Simulation summary

Compound	Space group	Functional	Calculated E_g [eV]
BeGaAlTe4	I-4, tetragonal	HSE06 hybrid DFT	1.77